## a shorted capacitor of polar (Pca21) Hf0.5Zr0.5O2 (001) between W(110) electrodes, 8 cation planes thick, ordered alloy, bcc W strained to fit the film, single domain, polarization counted from cubic fluorite, with Si in place of all the outermost cations at its top interface, polarized away from the top interface, at the interface that the polarization points toward
r2SCAN+rVV10 results
remark: not checked against measurements; an interface reacted
distance from the film's outermost cations to the electrode's first plane: 2.56 Å
buckling of the electrode's first plane: 0.33 Å
Bader charge of the nearer half of the electrode: -0.05 e/nm²
mean Bader charge of the film's outermost O: -1.26 e
greatest height of the film's O beyond its outermost cations: 0.91 Å

## gas-phase reaction Zn(C2H5)(hfac) → ZnH(hfac) + C2H4, hfac: hexafluoroacetylacetonate
PBE0-D3(BJ) results
remark: the same calculation in ωB97M-V missed its lab check
reaction enthalpy at 298 K: 115.0 kJ/mol
reaction entropy at 298 K and 1 bar: 144 J/(mol K)

## hydroxyl-covered monoclinic ZrO2(-111) with a bridging OH density of 4.5 × 10¹⁴ cm⁻², surface Zr atom (bonded to 6 O, and to O of the adsorbate; 1.5 Å below the adsorbate-free surface's top heavy atom; one of 2 alike) beside intact adsorbed RuO4, adsorbed at a surface density of 0.75 × 10¹⁴ per cm²
r2SCAN on r2SCAN+rVV10 geometries results
remark: a bond of the surface opens
Bader charge of Zr (ground state): 2.66 e
Bader charge of Zr (with the core hole, counting its charge): 2.71 e
range of the initial-state Zr 3d5/2 shifts over the like atoms (highest less lowest): 0.15 eV

## amorphous Al2O3 surface bearing 7.2 OH groups per nm², reaction [C5H7O2]* + Mo(CO)6 → [C5H7O2]Mo(CO)5* + CO at a full inhibitor layer of acetylacetone (enol) (bound by Hacac + OH* → C5H7O2* + H2O; 3.6 per nm²), A = 1.11 nm² per cell
ωB97M-V//r2SCAN+rVV10 results
remark: not checked against measurements; one patch of a glass that a learned potential made; the slab has a lower form
transition-state energy (relative to the separated reactants): 0.71 eV
activation barrier (from the adsorbed state): 1.23 eV
reaction energy (from the separated reactants to the adsorbed products): 0.30 eV
reaction energy (from the separated reactants to the separated products): 0.31 eV

## reactant complex for gas-phase abstraction from WF5 by atomic hydrogen to give WF4 and HF, in the singlet electronic state
ωB97M-V//ωB97X-D3(BJ) results
remark: not checked against measurements; strong spin-orbit coupling is left out
enthalpy at 298 K relative to the separated reactants: -198.7 kJ/mol

## one Re atom on free-standing monolayer 1H-MoS2 with a 21.8° tilt boundary of pentagons and heptagons, with Mo-Mo bonds
HSE06+rVV10 on r2SCAN+rVV10 geometries results
remark: not checked against measurements; the saddle is unconfirmed; leaving the opening costs more
barrier to pass through the sheet from where it lands: 0.53 eV

## substitutional Cl on Si sites at the (110) twin boundary of MnP-type NiSi, one segregated atom for every 0.68 nm² of boundary
RPBE results
remark: not checked against measurements
segregation energy from a substitutional site in bulk NiSi (negative if bound) (most stable site): -0.42 eV

## first intermediate in the aqueous cleavage of the Nb-N bond of NbO(OH)2-NHNbO(OH)2 (a cluster model of the oxidised surface of a nitride of Nb) by H2O2 (keeping its O-O bond), 3 further explicit waters, etchant at 1 mol/L, a path on which the metal first binds the new group; at this point: with the bond whole and a new group other than water on the metal
ωB97M-V/SMD//B3LYP-D4 results
Nb-N Wiberg bond order (bond to the leaving group): 0.39
intrinsic atomic orbital charge on the central Nb: 1.82 e
intrinsic atomic orbital charge on the leaving N: -0.96 e

## pristine rutile TiO2(110) after substitution of 2 Br for each of 1.7 O/nm², surface area of 1.15 nm² per cell
HSE06//r2SCAN+rVV10 results
remark: a rebuilt layer, which a real surface needn't reach; sensitive to the slab's thickness
shift of the vacuum level from the unmodified surface (against the potential deep in the slab): 0.61 eV

## bare W(110), H2 adsorbed on a full inhibitor layer of hexafluoroacetylacetone (enol) (bound by Hhfac → C5HO2F6* + ½ H2; 2.0 per nm²), 1.48 nm² cell
transition-state theory on optB88-vdW//r2SCAN+rVV10 results
remark: r2SCAN+rVV10 missed its lab check on layers' densities and losses; the adsorbed molecule has a nearly broken bond
Arrhenius activation energy of molecular desorption (250 °C): 0.38 eV
log10 of the rate constant of molecular desorption in s⁻¹ (150 °C): 10.6
log10 of the rate constant of molecular desorption in s⁻¹ (250 °C): 11.5
log10 of the rate constant of molecular desorption in s⁻¹ (350 °C): 12.1
log10 of the rate constant of molecular desorption in s⁻¹ (450 °C): 12.5

## amorphous InGaZnO4 of low density (5.24 g/cm³), In atom (bonded to 5 O; 3.60 Å from the defect) at an O vacancy (charge 0; the missing O was bonded to 1 In, 1 Ga and 1 Zn; nearest metals Ga at 1.5 Å, Zn at 1.7 Å, In at 2.3 Å, Zn at 3.0 Å and Zn at 3.2 Å)
LAK on r2SCAN geometries results
remark: such values missed their lab check, which had only other elements; a learned potential made the glass; the structure isn't a minimum in HSE06
quadrupole coupling C_Q of ¹¹⁵In: -166 MHz

## interface model 2 of SiO2 on Si(001), Si dangling bond (backed by three Si, a centre of the Pb family) near the interface, 1.2 Å into the Si from interface 2, total charge 0, reaction: Si• + H2 → Si-H + H
HSE06 + transition-state theory with a kT/h prefactor results
remark: one path at one site in one model; the released atom ends up bonded, not free; this method missed its lab check
log10 of the zero-point-corrected forward rate per second (at 125 °C): 8.0
log10 of the zero-point-corrected forward rate per second (at 400 °C): 10.3
log10 of the zero-point-corrected reverse rate per second (at 125 °C): 6.6
log10 of the zero-point-corrected reverse rate per second (at 400 °C): 9.4

## H⁻ production by DEA to gas-phase AcOH with OAc as the neutral fragment, parent molecule: acetic acid
PBE0-D3(BJ)//ωB97X-D3(BJ) results
remark: not checked against measurements
thermochemical threshold energy at 0 K: 3.84 eV

## Ge solute at the Σ5(310)[001] STGB in fcc Cu, replacing copper 1.6 Å from the grain-boundary plane, one solute atom for every 0.81 nm²
DFT-r2SCAN results
remark: this method missed its lab check
segregation energy from a substitutional site in bulk Cu (negative if bound): -0.15 eV

## zinc oxide, Au interstitial (Au_i), optimal growth conditions for doping, Au at 0 eV on a chemical-potential scale where the pure element is 0
r2SCAN with HSE06 band edges results
remark: a lower state may be missing; an unsure finite-size correction; not checked against measurements
formation energy with Fermi level at valence band top (charge +3): 2.58 eV

## dissociative ionization of gas-phase SnCl2(OH2) by electron impact to give SnCl(OH2)⁺ + Cl + 2e⁻
ωB97M-V//ωB97X-D3(BJ) results
remark: not checked against measurements
thermochemical threshold energy at 0 K: 10.46 eV

## N_O defect in a-In-Zn-O (In/Zn = 1/2), site: O, original coordination: 4 In (2.11, 2.13, 2.26, 2.32 Å)
DFT-r2SCAN results
remark: a learned potential made the glass; not checked against measurements, and a related check on crystals missed; one site in one model; includes a lasting rearrangement of the glass
transition level above valence band (+1/-1): 0.52 eV

## layered hexagonal (held flat) AlN with Ca on 4.17% of the cation sites and Hf on 4.17% of the cation sites, stress-free, one quasi-random Al44Ca2Hf2N48 cell
r2SCAN+rVV10 results
mean Bader charge of Al: 2.52 e
mean Bader charge of Ca: 1.38 e
mean Bader charge of Hf: 2.36 e
mean Bader charge of N: -2.47 e

## electron-induced dipolar dissociation of gaseous FeOBr into O⁻ and FeBr⁺
ωB97M-V//ωB97X-D3(BJ) results
remark: not checked against measurements; unsure, as CCSD(T) disagrees
thermochemical threshold energy at 0 K: 10.70 eV

## gaseous SeMe, name: methylselenium
r2SCAN-D4//ωB97X-D3(BJ) results
remark: not checked against measurements
vertical ionization energy: 8.83 eV
adiabatic ionization energy: 8.81 eV
vertical electron affinity: 1.63 eV
adiabatic electron affinity: 1.66 eV
anion vertical detachment energy: 1.70 eV

## amorphous oxide of Ga and Zn in the atomic ratio 1:5, O atom (bonded to 4 Zn at 1.91 to 2.03 Å), non-defective cell, melt-quench realization 2
LAK on r2SCAN geometries results
remark: such values missed their lab check; a learned potential made the glass
quadrupole coupling C_Q of ¹⁷O: 1.95 MHz

## gas-phase ion-pair formation e⁻ + Ir(CO)(CNMe) → Ir(CNMe)⁻ + CO⁺ + e⁻, CNMe: methyl isocyanide
CCSD(T)//ωB97X-D3(BJ) results
remark: not checked against measurements; includes a large, rough spin-orbit shift
thermochemical threshold energy at 0 K: 15.09 eV

## wurtzite AlN (P63mc), Ni migration by the interstitial mechanism, path: the lowest for long-range travel within one plane, charge 0
DFT-PBEsol results
remark: not checked against measurements
migration barrier: 0.95 eV
migration volume (positive if pressure raises the barrier): 1.1 Å³
slope of the migration barrier with tensile biaxial strain in the (001) plane: -12 meV/%
slope of the migration barrier with tensile strain under uniaxial stress along [100] (minimum over orientations): -30 meV/%
slope of the migration barrier with tensile strain under uniaxial stress along [100] (maximum over orientations): 13 meV/%

## cubic yttria, substitutional Gd on the Y site (Gd_Y), Wyckoff 24d, CN = 6 (O), d_avg = 2.28 Å
DFT-r2SCAN results
remark: may be far off, from a poor partition
Bader charge of the Gd atom (defect charge 0): 2.15 e

## lanthanum- and cerium-doped Pca2_1 Hf0.5Zr0.5O2 with the two dopants on 12.5% and 6.25% of the cation sites respectively and 3.12% of the O sites vacant for charge compensation, 0 GPa, Hf13Zr13La4Ce2O62 quasirandom supercell, single configuration
DFT-HSE06 results
remark: not checked against measurements; the polar phase is strongly distorted
Hill bulk modulus: 192 GPa
Hill shear modulus: 87 GPa

## gaseous Ga(vinyl), name: vinylgallium
ωB97M-V//ωB97X-D3(BJ) results
change in the cation's energy on relaxing from the neutral's geometry: -0.18 eV

## gas-phase dissociative ionization e⁻ + Ir(EtCp)(CO) → Ir(EtCp) + CO⁺ + 2 e⁻
PBE0-D3(BJ)//ωB97X-D3(BJ) results
remark: not checked against measurements; a ground state's spin is unsure
thermochemical threshold energy at 0 K: 17.11 eV

## amorphous HfO2 with 6.7 OH per nm², C atom (bonded to H, C and N; one of 2 alike) of intact adsorbed 1,3-dimethylimidazol-2-ylidene, coverage 0.84 per nm²
HSE06 ΔSCF on r2SCAN+rVV10 geometries results
remark: its lab check passed, but had no case like this; one small patch, and a learned potential made the glass
core-level C 1s binding energy (from the vacuum level of the adsorbate-free surface, calibrated to one measured line): 290.84 eV

## 4H-SiC (P63mc), La on C's site, on the 2b site with 4 Si neighbours at a mean 1.88 Å
DFT-HSE06 results
remark: a charge may not be stable; a further charge may be stable; not checked against measurements
highest stable charge: 5 e

## Al3Ru2 (I4/mmm), single-crystalline, (101) top surface, in-plane current with I ⟂ [010], specularity parameter p = 0 at all surfaces
r2SCAN + a Boltzmann size-effect model results
remark: not checked against measurements; its bulk resistivity comes from a calculation that missed its lab check
thin-film resistivity at 295 K (5 nm thick): 54.0 μΩ cm
thin-film resistivity at 295 K (10 nm thick): 38.3 μΩ cm
thin-film resistivity at 295 K (20 nm thick): 29.5 μΩ cm

## cleavage of hydrogen from surface-bound CH3CH2CH2CH2, with CH3CH2CH2CH and H both staying adsorbed, on NbSi2(10-12) terminated by silicon
harmonic transition-state theory on rev-vdW-DF2 results
remark: this method missed its lab check on barriers; the barrier may be too low, as DFT didn't follow the whole path
log10 of the forward rate constant in s⁻¹ (200 °C): 4.8
log10 of the forward rate constant in s⁻¹ (300 °C): 6.3
log10 of the forward rate constant in s⁻¹ (400 °C): 7.3
log10 of the backward rate constant in s⁻¹ (300 °C, per site at unit coverages): 6.3

## HF* → F* + H* on F-precovered Ir(111) (7.8 F atoms/nm²), in-plane cell area 1.03 nm²
optB88-vdW//rev-vdW-DF2 results
remark: the same calculation in rev-vdW-DF2 missed its lab check on clean surfaces' barriers; only an estimate, as no saddle converged; a reactant or product has no intact minimum
reverse activation barrier from the separately adsorbed products: 0.60 eV
energy of the transition state relative to the gas-phase reactant: 0.49 eV
energy of the transition state less that on the clean surface, both relative to the gas: 0.15 eV